Simulation summary

r2SCAN+rVV10 gives Ca+Nb co-substituted GaN in the zinc blende structure (cation site fractions: Ca 25%, Nb 12.5%) (zero stress, one Ga30Ca12Nb6N48 special quasirandom structure (SQS)) a volume per cation site of 26.17 Å³.
DD-RSH-CAM predicts that a Ca_Al center in cubic Al8SbAs7 (F-43m) (site 16e of an ordered alloy, 4 As neighbours, ⟨d⟩ = 2.48 Å) (remark: may be too deep; this method missed its lab check) has a transition level above valence band (0/-1) of 0.21 eV and a transition level below conduction band (0/-1) of 1.57 eV.
HSE06 on r2SCAN geometries gives an O atom (bonded to 2 In and 2 Zn; to 3 In and 2 Zn without the defect; 3.49 Å from the defect) at an O vacancy holding two H (charge +2; as one H on metal and a hydroxyl; the missing O was bonded to 2 In and 1 Ga; nearest metals In at 2.0 Å, In at 2.1 Å, Ga at 2.8 Å, Ga at 3.0 Å and Ga at 3.4 Å) in amorphous 3:2:1 indium-gallium-zinc oxide (remark: such values missed their lab check; a learned potential made the glass) a quadrupole coupling C_Q of ¹⁷O of -3.95 MHz.
r2SCAN+rVV10 predicts that the reaction SiH2Cl2(g) → SiH2Cl* + Cl* (dissociative adsorption; SiH2Cl goes to the Al rest atom and Cl to the Al adatom) at an adatom and the nearest rest atom (bare Al and bare Al) on clean AlN(0001) (2×2) Al-adatom surface (1.00 nm² surface cell) (remark: this method missed its lab check on barriers; no saddle was found) has an activation barrier (from the start of the path) of 0.00 eV.
r2SCAN on HSE06 geometries gives the Al_Si–Hf_Si complex in α-quartz SiO2 (charge 0, spin 1/2, about C1 symmetry, nucleus: O with 1 Si at 1.62 Å and 1 Al at 1.73 Å, 2.38 Å from the atom with the most spin) (remark: HSE06, which gave the structure, may spread the hole too far; in a test radical the isotropic part was over 25% off the all-electron value) an isotropic ¹⁷O hyperfine coupling a of -47.4 MHz and an axial ¹⁷O hyperfine coupling b (A∥ = a + 2b) of -48.5 MHz.
HSE06 ΔSCF on r2SCAN geometries predicts that an In atom (with a share of the trapped electrons; neighbours O at 2.14, 2.17, 2.24 and 2.24 Å; nearest metal In at 3.09 Å; 1.69 Å from the defect) at an O vacancy (charge 0; the missing O was bonded to 4 In; nearest metals In at 1.7 Å, In at 2.0 Å, In at 2.3 Å, In at 2.7 Å and In at 3.4 Å) in am-In2O3 (remark: not checked against measurements; a learned potential made the glass) has a core-level In 3d binding-energy shift (relative to its element's mean in the defect-free film) of -0.21 eV.
r2SCAN ΔSCF on r2SCAN+rVV10 geometries predicts that an O atom (bonded to C, and to Mo of the surface) of intact adsorbed Cr(CO)6 on bare Mo(110) (coverage 0.89 per nm²) (remark: its lab check passed, but had no case like this) has a core-level O 1s binding energy (from the Fermi level, calibrated to one measured line) of 530.53 eV.
RPBE on rescaled r2SCAN geometries predicts that Ar migration by the interstitial mechanism in HfN (Fm-3m) (at rest Ar takes a site of N and pushes that atom out) (remark: not checked against measurements; the small cell strains the interstitial, raising its energy; the small cell strains the saddle, raising its energy) has a migration barrier for diffusion in three dimensions (without zero-point energy) of 1.94 eV and a migration barrier for diffusion in three dimensions (with zero-point energy from r2SCAN) of 1.92 eV.
r2SCAN+rVV10//rev-vdW-DF2 gives cyclo[C(CH3)CH2CH2CH2CH]* on Si-terminated HfSi(210) (b < c < a setting) (remark: the same calculation in rev-vdW-DF2 missed its lab check on binding energies) a harmonic free energy of adsorption at 10 Pa (200 °C) of 0.29 eV, a harmonic free energy of adsorption at 10 Pa (300 °C) of 0.54 eV and a harmonic free energy of adsorption at 10 Pa (400 °C) of 0.80 eV.
r2SCAN+rVV10 predicts that the etch step (*NH)2(*O)Si(OH) + HF(g) + NH3(g) → (*NH)2SiF(OH) + *OH + NH3(g) (HF breaking the Si-O back bond, with NH3 as the proton's relay) on amorphous Si2N2O surface bearing 1.7 NH2 groups, 3.4 OH groups and 3.4 NH groups per square nanometer (cleavage of the 1.66 Å bond of the Si initially coordinated by O at 1.62 and 1.66 Å and N at 1.70 and 1.73 Å, cell area 1.18 nm²) (remark: one patch of a glass that a learned potential made; one site of one small amorphous model; the surface is metastable, as it has a lower form) has a zero-point correction to the transition-state energy (relative to the separated reactants) of 0.27 eV.
B2GP-PLYP-D3(BJ)//ωB97X-D3(BJ) predicts that the gas-phase dissociative ionization e⁻ + NiH(dmamp) → NiH + dmamp⁺ (rearranged) + 2 e⁻ (dmamp: 1-dimethylamino-2-methyl-2-propoxo) (remark: not checked against measurements; spin-contaminated) has a thermochemical threshold energy at 0 K of 8.75 eV.
a mean-field microkinetic model on r2SCAN+rVV10//rev-vdW-DF2 (worse than guessing on published processes) predicts that Ir thermal ALD (Ir(EtCp)(CHD)/purge/N2H4/purge) on Ir(100) (doses: 10 Pa for 2 s then 100 Pa for 10 s, with 5 s purges, chd: 1,3-cyclohexadiene) (remark: this model missed its lab check; the model has no sink for the precursor's carbon, so any that stays limits growth; no growth of Ir; that may be false, as this functional puts deposition too far uphill) has a net Ir growth per cycle (100 °C) of 0.00 atoms/nm².